Relaxed structures from a DFT study of Mo at the Σ5 (001) twist grain boundary in fcc Ir

They can include metastable forms and reference structures, such as a clean host or a free molecule. Learned potentials proposed many of the starting structures, and made any amorphous part.

A periodic cell (Ir139Mo), relaxed in r2SCAN with the first 20 atoms held:
140
Lattice="6.0794 6.0794 0 -6.0794 6.0794 0 -1.2228 -2.4329 27.4378" pbc="T T T"
Ir -0.001 0.001 0.864
Ir -0.001 6.08 0.864
Ir -1.23 2.445 1.172
Ir 1.23 3.635 1.172
Ir -2.444 4.85 1.172
Ir 3.635 4.849 1.172
Ir -3.634 7.31 1.171
Ir 2.445 7.31 1.171
Ir -1.23 8.524 1.172
Ir 1.23 9.714 1.172
Ir -1.815 -0.624 26.271
Ir -0.621 1.839 26.271
Ir -3.026 3.052 26.274
Ir 3.053 3.052 26.274
Ir -5.492 4.243 26.271
Ir 0.587 4.243 26.271
Ir -1.815 5.455 26.271
Ir -0.621 7.919 26.271
Ir -4.259 6.686 26.572
Ir 1.82 6.686 26.572
Ir 0.606 1.809 2.999
Ir -3.039 3.04 3.038
Ir 3.041 3.04 3.039
Ir -0.604 4.265 3.003
Ir -4.263 5.473 3.004
Ir 1.812 5.474 3
Ir -1.809 6.686 3
Ir 4.266 6.686 3.004
Ir 0.607 7.894 3.002
Ir -0.604 10.349 3
Ir 0.002 0.001 4.94
Ir -1.202 2.433 4.939
Ir 1.207 3.645 4.942
Ir -2.431 4.877 4.938
Ir 3.646 4.874 4.941
Ir 0.002 6.08 4.94
Ir -3.643 7.286 4.942
Ir 2.434 7.283 4.939
Ir -1.204 8.515 4.941
Ir 1.205 9.727 4.939
Ir -4.263 5.447 6.85
Ir 4.267 6.712 6.849
Ir 0.635 7.895 6.849
Ir 0.627 1.822 6.864
Ir -3.038 3.04 6.863
Ir 3.042 3.04 6.859
Ir -0.631 4.265 6.85
Ir 1.824 5.455 6.864
Ir -1.82 6.705 6.864
Ir -0.624 10.337 6.865
Ir 0.002 0 8.779
Ir -1.2 2.429 8.78
Ir 1.222 3.639 8.796
Ir -2.428 4.878 8.78
Ir 3.64 4.859 8.797
Ir 0.002 6.08 8.779
Ir -3.637 7.3 8.796
Ir 2.432 7.281 8.78
Ir -1.218 8.52 8.796
Ir 1.204 9.729 8.78
Ir -1.834 0.594 10.712
Ir 0.63 1.81 10.73
Ir -3.036 3.039 10.674
Mo 3.044 3.039 10.732
Ir -0.591 4.244 10.713
Ir -4.241 5.486 10.712
Ir 1.812 5.452 10.728
Ir -1.808 6.708 10.728
Ir 0.596 7.916 10.714
Ir -0.625 10.351 10.73
Ir -1.235 2.428 12.542
Ir -4.836 3.653 12.542
Ir -2.428 4.838 12.541
Ir 2.435 7.32 12.544
Ir 1.209 3.632 12.553
Ir 3.631 4.874 12.552
Ir -3.624 7.284 12.554
Ir -1.2 8.529 12.553
Ir 0.005 -0.002 12.853
Ir 0.005 6.077 12.85
Ir -3.046 3.04 14.596
Ir 3.034 3.04 14.579
Ir -0.599 1.81 14.887
Ir -5.497 4.267 14.884
Ir 0.598 4.275 14.907
Ir -1.816 5.491 14.881
Ir 4.272 5.475 14.904
Ir -4.285 6.685 14.903
Ir 1.803 6.669 14.88
Ir -0.615 7.882 14.909
Ir -2.439 1.227 16.716
Ir 1.223 2.436 16.724
Ir -1.238 3.649 16.711
Ir -3.657 4.851 16.716
Ir 2.429 4.854 16.727
Ir -2.445 7.303 16.727
Ir 1.227 8.508 16.714
Ir -1.234 9.722 16.722
Ir -0.005 0.001 16.763
Ir -0.005 6.08 16.763
Ir -1.84 -0.603 18.66
Ir -0.612 1.834 18.657
Ir -3.047 3.039 18.652
Ir 3.033 3.039 18.657
Ir -5.479 4.244 18.657
Ir 0.599 4.246 18.66
Ir -1.842 5.474 18.658
Ir -4.252 6.682 18.667
Ir 1.829 6.684 18.665
Ir -0.609 7.911 18.66
Ir -0.004 -0.008 20.589
Ir -2.431 1.226 20.581
Ir -4.875 2.423 20.582
Ir 1.204 2.422 20.582
Ir -1.223 3.655 20.574
Ir -3.653 4.863 20.581
Ir 2.426 4.863 20.582
Ir -0.004 6.072 20.589
Ir -2.43 7.304 20.581
Ir -1.222 9.735 20.575
Ir -1.827 -0.598 22.504
Ir -0.616 1.814 22.505
Ir -3.055 3.043 22.497
Ir 3.024 3.042 22.497
Ir -5.465 4.252 22.504
Ir 0.615 4.251 22.504
Ir -1.827 5.482 22.505
Ir -4.259 6.688 22.509
Ir 1.82 6.688 22.509
Ir -0.615 7.894 22.504
Ir 0.007 0.001 24.446
Ir -2.45 1.215 24.443
Ir -4.866 2.423 24.44
Ir 1.214 2.423 24.441
Ir -1.221 3.645 24.4
Ir -3.651 4.873 24.44
Ir 2.428 4.874 24.439
Ir 0.007 6.081 24.445
Ir -2.45 7.295 24.443
Ir -1.222 9.725 24.4

A periodic cell (Ir139Mo), relaxed in r2SCAN with the first 20 atoms held:
140
Lattice="6.0794 6.0794 0 -6.0794 6.0794 0 -1.2228 -2.4329 27.4378" pbc="T T T"
Ir -0.001 0.001 0.864
Ir -0.001 6.08 0.864
Ir -1.23 2.445 1.172
Ir 1.23 3.635 1.172
Ir -2.444 4.85 1.172
Ir 3.635 4.849 1.172
Ir -3.634 7.31 1.171
Ir 2.445 7.31 1.171
Ir -1.23 8.524 1.172
Ir 1.23 9.714 1.172
Ir -1.815 -0.624 26.271
Ir -0.621 1.839 26.271
Ir -3.026 3.052 26.274
Ir 3.053 3.052 26.274
Ir -5.492 4.243 26.271
Ir 0.587 4.243 26.271
Ir -1.815 5.455 26.271
Ir -0.621 7.919 26.271
Ir -4.259 6.686 26.572
Ir 1.82 6.686 26.572
Ir 0.606 1.81 2.999
Ir -3.039 3.04 3.038
Ir 3.04 3.04 3.039
Ir -0.604 4.268 3.001
Ir -4.266 5.474 3.001
Ir 1.813 5.473 3.001
Ir -1.81 6.686 3
Ir 4.269 6.686 3.001
Ir 0.606 7.891 3
Ir -0.604 10.348 3
Ir 0.002 0 4.938
Ir -1.203 2.434 4.938
Ir 1.206 3.645 4.938
Ir -2.432 4.875 4.937
Ir 3.646 4.875 4.938
Ir 0.002 6.08 4.938
Ir -3.642 7.284 4.938
Ir 2.435 7.285 4.938
Ir -1.203 8.514 4.938
Ir 1.206 9.726 4.938
Ir 0.625 1.821 6.858
Ir -3.038 3.04 6.856
Ir 3.042 3.04 6.859
Ir -0.621 4.257 6.861
Ir -4.255 5.457 6.86
Ir 1.823 5.457 6.859
Ir -1.819 6.702 6.859
Ir 4.259 6.702 6.859
Ir 0.625 7.902 6.86
Ir -0.621 10.338 6.859
Ir 0.002 0 8.778
Ir -1.201 2.432 8.781
Ir 1.206 3.645 8.781
Ir -2.43 4.876 8.781
Ir 3.647 4.876 8.781
Ir 0.002 6.08 8.778
Ir -3.644 7.283 8.781
Ir 2.435 7.283 8.781
Ir -1.202 8.513 8.781
Ir 1.206 9.727 8.781
Ir -1.807 0.617 10.71
Ir 0.608 1.811 10.723
Ir -3.037 3.039 10.679
Ir 3.043 3.039 10.683
Ir -0.614 4.271 10.711
Ir -4.268 5.462 10.709
Ir 1.813 5.473 10.722
Ir -1.809 6.686 10.722
Ir 0.619 7.89 10.711
Ir -0.603 10.35 10.723
Ir 1.245 3.637 12.543
Ir -2.443 4.847 12.55
Ir 3.638 4.837 12.543
Ir -3.631 7.321 12.545
Ir -1.236 8.523 12.542
Ir -1.226 2.446 12.551
Ir -4.845 3.636 12.551
Ir 2.45 7.311 12.552
Ir 0.004 -0.002 12.86
Ir 0.005 6.077 12.86
Ir -3.047 3.041 14.591
Mo 3.032 3.041 14.694
Ir -0.591 1.825 14.89
Ir -5.504 4.254 14.887
Ir 0.598 4.272 14.886
Ir -1.832 5.5 14.883
Ir 4.267 5.475 14.885
Ir -4.281 6.686 14.884
Ir 1.818 6.661 14.881
Ir -0.616 7.886 14.888
Ir -2.437 1.222 16.721
Ir 1.239 2.437 16.705
Ir -1.232 3.651 16.716
Ir 2.428 4.837 16.707
Ir -3.658 4.857 16.722
Ir -2.444 7.32 16.708
Ir 1.221 8.507 16.719
Ir -1.25 9.722 16.702
Ir -0.006 0.001 16.764
Ir -0.006 6.081 16.762
Ir -1.844 -0.605 18.656
Ir -0.627 1.826 18.672
Ir -3.047 3.039 18.652
Ir 3.033 3.039 18.662
Ir 0.599 4.244 18.657
Ir -5.463 4.253 18.672
Ir -1.834 5.459 18.672
Ir -4.249 6.685 18.664
Ir 1.82 6.7 18.679
Ir -0.611 7.914 18.657
Ir -0.004 -0.008 20.586
Ir -2.436 1.222 20.586
Ir -4.879 2.427 20.587
Ir 1.205 2.421 20.579
Ir -1.221 3.65 20.579
Ir -3.649 4.866 20.585
Ir 2.425 4.862 20.578
Ir -0.004 6.072 20.588
Ir -2.43 7.306 20.578
Ir -1.224 9.736 20.572
Ir -1.825 -0.598 22.504
Ir -0.615 1.817 22.503
Ir -3.056 3.043 22.502
Ir 3.024 3.042 22.497
Ir -5.465 4.249 22.503
Ir 0.615 4.252 22.504
Ir -1.83 5.483 22.503
Ir -4.261 6.688 22.509
Ir 1.823 6.687 22.508
Ir -0.615 7.893 22.505
Ir 0.007 0.001 24.446
Ir -2.449 1.215 24.444
Ir -4.865 2.422 24.442
Ir 1.214 2.422 24.44
Ir -1.221 3.646 24.401
Ir -3.652 4.874 24.441
Ir 2.428 4.873 24.439
Ir 0.007 6.08 24.447
Ir -2.449 7.295 24.442
Ir -1.222 9.725 24.4

A periodic cell (Ir139Mo), relaxed in r2SCAN with the first 20 atoms held:
140
Lattice="6.0794 6.0794 0 -6.0794 6.0794 0 -1.2228 -2.4329 27.4378" pbc="T T T"
Ir -0.001 0.001 0.864
Ir -0.001 6.08 0.864
Ir -1.23 2.445 1.172
Ir 1.23 3.635 1.172
Ir -2.444 4.85 1.172
Ir 3.635 4.849 1.172
Ir -3.634 7.31 1.171
Ir 2.445 7.31 1.171
Ir -1.23 8.524 1.172
Ir 1.23 9.714 1.172
Ir -1.815 -0.624 26.271
Ir -0.621 1.839 26.271
Ir -3.026 3.052 26.274
Ir 3.053 3.052 26.274
Ir -5.492 4.243 26.271
Ir 0.587 4.243 26.271
Ir -1.815 5.455 26.271
Ir -0.621 7.919 26.271
Ir -4.259 6.686 26.572
Ir 1.82 6.686 26.572
Ir 0.608 1.81 3
Ir -3.038 3.04 3.04
Ir 3.042 3.04 3.04
Ir -0.602 4.268 3.001
Ir -4.264 5.473 3.002
Ir 1.815 5.473 3.002
Ir -1.808 6.686 3.002
Ir 4.271 6.686 3.002
Ir 0.609 7.89 3.001
Ir -0.602 10.348 3.002
Ir 0.006 0 4.941
Ir -1.199 2.434 4.94
Ir 1.21 3.645 4.94
Ir -2.429 4.875 4.94
Ir 3.652 4.875 4.939
Ir 0.005 6.079 4.941
Ir -3.639 7.285 4.939
Ir 2.441 7.283 4.939
Ir -1.199 8.513 4.939
Ir 1.21 9.724 4.94
Ir 0.631 1.821 6.862
Ir -3.032 3.039 6.863
Ir 3.048 3.04 6.862
Ir -0.615 4.257 6.862
Ir -4.25 5.457 6.862
Ir 1.829 5.457 6.862
Ir -1.813 6.701 6.861
Ir 4.267 6.701 6.861
Ir 0.631 7.9 6.861
Ir -0.614 10.337 6.861
Ir 0.011 -0.001 8.782
Ir -1.192 2.432 8.783
Ir 1.216 3.646 8.785
Ir -2.425 4.873 8.784
Ir 3.655 4.875 8.785
Ir 0.01 6.079 8.781
Ir -3.636 7.283 8.785
Ir 2.444 7.282 8.783
Ir -1.194 8.512 8.784
Ir 1.215 9.723 8.784
Ir -1.798 0.605 10.723
Ir 0.619 1.81 10.726
Ir -3.021 3.037 10.683
Ir 3.055 3.037 10.683
Ir -0.593 4.267 10.726
Ir -4.256 5.471 10.722
Ir 1.825 5.471 10.721
Ir -1.795 6.682 10.72
Ir 0.62 7.892 10.722
Ir -0.593 10.349 10.724
Ir -4.831 3.636 12.549
Ir -3.608 7.303 12.547
Ir -1.217 2.444 12.553
Ir 1.247 3.632 12.555
Ir -2.431 4.845 12.553
Ir 3.644 4.844 12.553
Ir 2.458 7.308 12.552
Ir -1.212 8.527 12.554
Ir 0.012 0.001 12.847
Ir 0.033 6.08 12.831
Ir -3.056 3.042 14.625
Ir 3.035 3.04 14.592
Ir -0.62 1.81 14.901
Ir -5.524 4.278 14.872
Ir 0.582 4.265 14.89
Ir -1.82 5.489 14.892
Ir 4.246 5.501 14.893
Ir -4.304 6.702 14.886
Ir 1.778 6.671 14.885
Ir -0.617 7.879 14.896
Ir -2.469 1.245 16.719
Ir 1.233 2.423 16.718
Ir -1.268 3.654 16.711
Mo -3.684 4.847 16.651
Ir 2.413 4.858 16.723
Ir -2.453 7.285 16.722
Ir 1.216 8.533 16.709
Ir -1.233 9.743 16.711
Ir 0.003 -0.001 16.764
Ir -0.034 6.06 16.761
Ir -3.061 3.053 18.645
Ir -5.475 4.253 18.649
Ir -1.852 -0.599 18.655
Ir -0.619 1.834 18.652
Ir 3.026 3.038 18.653
Ir 0.589 4.239 18.657
Ir -1.86 5.47 18.657
Ir -4.254 6.671 18.655
Ir 1.814 6.688 18.66
Ir -0.619 7.916 18.653
Ir -0.008 -0.008 20.581
Ir -2.431 1.214 20.589
Ir -4.88 2.426 20.576
Ir 1.189 2.44 20.595
Ir -1.232 3.656 20.57
Ir -3.659 4.863 20.579
Ir 2.42 4.866 20.579
Ir 0 6.08 20.598
Ir -2.44 7.302 20.574
Ir -1.241 9.728 20.581
Ir -1.831 -0.595 22.502
Ir -0.62 1.814 22.504
Ir -3.061 3.043 22.493
Ir 3.021 3.045 22.498
Ir -5.469 4.253 22.5
Ir 0.611 4.251 22.504
Ir -1.833 5.483 22.5
Ir -4.264 6.689 22.505
Ir 1.813 6.688 22.507
Ir -0.62 7.896 22.504
Ir 0.005 0.001 24.444
Ir -2.455 1.216 24.443
Ir -4.867 2.423 24.439
Ir 1.213 2.423 24.439
Ir -1.225 3.647 24.399
Ir -3.654 4.873 24.44
Ir 2.426 4.875 24.443
Ir 0.003 6.078 24.443
Ir -2.452 7.295 24.442
Ir -1.224 9.728 24.398

A periodic cell (Ir139Mo), relaxed in r2SCAN with the first 20 atoms held:
140
Lattice="6.0794 6.0794 0 -6.0794 6.0794 0 -1.2228 -2.4329 27.4378" pbc="T T T"
Ir -0.001 0.001 0.864
Ir -0.001 6.08 0.864
Ir -1.23 2.445 1.172
Ir 1.23 3.635 1.172
Ir -2.444 4.85 1.172
Ir 3.635 4.849 1.172
Ir -3.634 7.31 1.171
Ir 2.445 7.31 1.171
Ir -1.23 8.524 1.172
Ir 1.23 9.714 1.172
Ir -1.815 -0.624 26.271
Ir -0.621 1.839 26.271
Ir -3.026 3.052 26.274
Ir 3.053 3.052 26.274
Ir -5.492 4.243 26.271
Ir 0.587 4.243 26.271
Ir -1.815 5.455 26.271
Ir -0.621 7.919 26.271
Ir -4.259 6.686 26.572
Ir 1.82 6.686 26.572
Ir 0.606 1.81 3.001
Ir -3.036 3.043 3.042
Ir 3.041 3.042 3.041
Ir -0.604 4.272 3
Ir -4.266 5.475 3.003
Ir 1.812 5.477 3.003
Ir -1.81 6.688 3.001
Ir 4.268 6.688 2.999
Ir 0.606 7.892 3.001
Ir -0.606 10.349 3.002
Ir 0 0.004 4.94
Ir -1.202 2.439 4.94
Ir 1.205 3.65 4.938
Ir -2.434 4.881 4.943
Ir 3.644 4.88 4.939
Ir 0 6.085 4.945
Ir -3.644 7.289 4.943
Ir 2.436 7.292 4.94
Ir -1.205 8.518 4.942
Ir 1.204 9.73 4.939
Ir 0.608 1.837 6.848
Ir -3.047 3.035 6.85
Ir 3.042 3.044 6.868
Ir -0.623 4.268 6.866
Ir -4.255 5.467 6.867
Ir 1.834 5.458 6.852
Ir -1.82 6.708 6.862
Ir 4.258 6.708 6.863
Ir 0.622 7.906 6.865
Ir -0.615 10.356 6.855
Ir 0.003 0.007 8.782
Ir -1.196 2.446 8.784
Ir 1.206 3.655 8.788
Ir -2.429 4.894 8.784
Ir 3.64 4.886 8.785
Ir -0.011 6.095 8.79
Ir -3.632 7.288 8.793
Ir 2.432 7.299 8.789
Ir -1.211 8.508 8.792
Ir 1.204 9.732 8.789
Ir -1.814 0.619 10.72
Ir 0.618 1.803 10.722
Ir 3.047 3.032 10.679
Ir -3.014 3.069 10.682
Ir -0.611 4.302 10.726
Ir -4.248 5.486 10.719
Ir 1.792 5.503 10.723
Ir 0.586 7.899 10.732
Ir -0.62 10.348 10.727
Mo -1.805 6.717 10.79
Ir -4.836 3.65 12.547
Ir 1.232 3.653 12.542
Ir -2.448 4.856 12.546
Ir 3.62 4.868 12.547
Ir -1.22 2.453 12.552
Ir -3.655 7.337 12.554
Ir 2.455 7.335 12.555
Ir -1.233 8.557 12.57
Ir 0.004 6.09 12.819
Ir 0.005 -0.001 12.852
Ir -3.049 3.011 14.613
Ir 3.03 3.031 14.595
Ir -0.601 1.794 14.89
Ir -5.495 4.255 14.888
Ir 0.588 4.261 14.888
Ir -1.813 5.471 14.886
Ir 4.269 5.475 14.886
Ir -4.273 6.653 14.893
Ir 1.802 6.667 14.888
Ir -0.606 7.872 14.895
Ir -2.438 1.212 16.721
Ir 1.225 2.42 16.715
Ir -1.233 3.636 16.712
Ir -3.652 4.839 16.722
Ir 2.425 4.842 16.719
Ir -2.439 7.292 16.721
Ir 1.222 8.499 16.72
Ir -1.235 9.715 16.714
Ir -0.004 -0.012 16.76
Ir -0.003 6.064 16.76
Ir -1.842 -0.614 18.656
Ir -0.612 1.823 18.656
Ir -3.046 3.03 18.653
Ir 3.033 3.029 18.652
Ir -5.479 4.236 18.657
Ir 0.602 4.234 18.658
Ir -1.84 5.466 18.657
Ir -4.251 6.676 18.664
Ir 1.829 6.676 18.665
Ir -0.61 7.903 18.657
Ir -0.004 -0.015 20.587
Ir -2.431 1.217 20.58
Ir -4.875 2.416 20.581
Ir 1.204 2.416 20.58
Ir -1.222 3.648 20.573
Ir -3.653 4.857 20.581
Ir 2.427 4.856 20.58
Ir -0.004 6.064 20.587
Ir -2.431 7.297 20.58
Ir -1.222 9.727 20.574
Ir -1.826 -0.603 22.503
Ir -0.616 1.809 22.504
Ir -3.055 3.038 22.497
Ir 3.024 3.037 22.497
Ir -5.464 4.247 22.503
Ir 0.615 4.247 22.503
Ir -1.827 5.477 22.503
Ir -4.26 6.683 22.508
Ir 1.821 6.683 22.508
Ir -0.615 7.888 22.504
Ir 0.008 -0.001 24.445
Ir -2.449 1.213 24.443
Ir -4.865 2.42 24.44
Ir 1.215 2.42 24.44
Ir -1.221 3.643 24.4
Ir -3.651 4.87 24.439
Ir 2.429 4.87 24.439
Ir 0.007 6.078 24.445
Ir -2.45 7.292 24.443
Ir -1.222 9.722 24.399

A slab (Ir139Mo), relaxed in r2SCAN with the first 20 atoms held:
140
Lattice="6.0794 6.0794 0 -6.0794 6.0794 0 0 0 38.07" pbc="T T F"
Ir -0.622 1.843 17.868
Ir -3.026 3.053 17.868
Ir 3.053 3.053 17.868
Ir 0.588 4.247 17.868
Ir -1.816 5.457 17.868
Ir 4.263 5.458 17.868
Ir -0.622 7.922 17.868
Ir 0.588 10.327 17.868
Ir -4.258 6.689 18.172
Ir 1.821 6.69 18.172
Ir -1.219 3.65 19.899
Ir -1.219 9.73 19.899
Ir 0.013 1.208 20.204
Ir 2.418 2.418 20.204
Ir -4.856 4.882 20.204
Ir 1.223 4.883 20.204
Ir -2.451 6.092 20.204
Ir 3.628 6.093 20.204
Ir 0.013 7.287 20.204
Ir 2.418 8.497 20.204
Ir -0.584 1.839 6.502
Ir 3.035 3.053 6.481
Ir 0.591 4.284 6.503
Ir -1.856 5.461 6.502
Ir 4.258 5.475 6.481
Ir -4.259 6.69 6.501
Ir 1.82 6.69 6.503
Ir -0.618 7.905 6.481
Ir 3.049 9.096 6.503
Ir 0.605 10.327 6.481
Mo -1.22 9.73 8.219
Ir 1.234 2.458 8.312
Ir -1.22 3.65 8.314
Ir -3.673 4.843 8.312
Ir 2.439 4.868 8.314
Ir -0.029 6.102 8.312
Ir -2.436 7.31 8.311
Ir 3.669 7.278 8.312
Ir 1.201 8.511 8.314
Ir -0.004 12.149 8.311
Ir -0.605 1.825 10.248
Ir 3.049 3.048 10.239
Ir 0.605 4.266 10.248
Ir -1.835 5.476 10.248
Ir 4.257 5.46 10.239
Ir -0.617 7.92 10.239
Ir 3.035 9.114 10.248
Ir 0.591 10.332 10.239
Ir -4.259 6.69 10.252
Ir 1.82 6.69 10.253
Ir 1.196 2.427 12.188
Ir -1.22 3.65 12.166
Ir -3.635 4.874 12.188
Ir 2.439 4.866 12.175
Ir 0.004 6.065 12.188
Ir -2.437 7.308 12.174
Ir 3.637 7.315 12.188
Ir 1.202 8.514 12.175
Ir -1.22 9.73 12.168
Ir -0.002 12.151 12.174
Ir -0.612 1.817 14.094
Ir 3.026 3.045 14.093
Ir 0.616 4.257 14.094
Ir -1.827 5.483 14.094
Ir 4.255 5.483 14.093
Ir -4.259 6.69 14.1
Ir 1.82 6.69 14.1
Ir -0.614 7.897 14.093
Ir 3.025 9.122 14.094
Ir 0.614 10.334 14.093
Ir 1.213 2.427 16.034
Ir -1.219 3.65 15.995
Ir -3.652 4.873 16.034
Ir 2.427 4.876 16.035
Ir -6.071 6.083 16.036
Ir 0.005 6.083 16.034
Ir -2.447 7.296 16.036
Ir 3.636 7.297 16.034
Ir 1.214 8.503 16.035
Ir -1.219 9.73 15.997
Ir -1.825 1.838 22.036
Ir 0.595 3.042 22.036
Ir -3.033 4.258 22.037
Ir 3.046 4.258 22.036
Ir -0.613 5.462 22.036
Ir -1.825 7.918 22.036
Ir 0.595 9.122 22.036
Ir -0.613 11.542 22.036
Ir -4.259 6.69 22.077
Ir 1.821 6.69 22.078
Ir -0.014 1.216 23.977
Ir 2.426 2.444 23.976
Ir -1.219 3.65 23.972
Ir 1.215 4.856 23.976
Ir -2.425 6.085 23.977
Ir 3.655 6.085 23.977
Ir -0.014 7.295 23.977
Ir 2.426 8.524 23.976
Ir -1.219 9.73 23.972
Ir 1.215 10.935 23.976
Ir 0.604 3.035 25.892
Ir -3.042 4.265 25.892
Ir 3.038 4.265 25.892
Ir -0.604 5.473 25.892
Ir -4.259 6.69 25.9
Ir 1.82 6.69 25.9
Ir -1.834 7.907 25.892
Ir 4.245 7.907 25.892
Ir 0.603 9.114 25.892
Ir -0.604 11.552 25.892
Ir -0.004 1.218 27.823
Ir 2.429 2.434 27.822
Ir -1.219 3.65 27.816
Ir 1.212 4.866 27.822
Ir -2.435 6.082 27.823
Ir 3.645 6.082 27.823
Ir -0.004 7.298 27.823
Ir 2.429 8.514 27.822
Ir -1.219 9.73 27.816
Ir 1.212 10.945 27.822
Ir -1.825 1.826 29.762
Ir 0.604 3.044 29.761
Ir -3.043 4.256 29.761
Ir 3.037 4.256 29.761
Ir -0.614 5.474 29.762
Ir 5.466 5.474 29.762
Ir -4.259 6.69 29.763
Ir 1.82 6.69 29.763
Ir -1.825 7.906 29.762
Ir 0.604 9.123 29.761
Ir -0.003 1.218 31.578
Ir 2.428 2.434 31.578
Ir -1.219 3.65 31.58
Ir -4.866 4.866 31.577
Ir 1.213 4.866 31.578
Ir -2.436 6.082 31.578
Ir 3.643 6.082 31.578
Ir -0.003 7.297 31.578
Ir 2.428 8.514 31.578
Ir -1.219 9.729 31.58
